First-principles data

gaseous SeOBr (name: bromooxoselenium) was studied in B2GP-PLYP-D3(BJ)//ωB97X-D3(BJ) (remark: not checked against measurements; a ground state's spin is unsure), where its adiabatic electron affinity equals 2.31 eV and its anion vertical detachment energy equals 3.99 eV.

Within r2SCAN+rVV10//rev-vdW-DF2, the reaction AlH(N(CH3)3)* → AlH* + N(CH3)3* on Al-terminated Al3Ti(110) (remark: this method puts whole depositions too far uphill) is found to have a reaction energy (each species adsorbed separately) of 0.02 eV.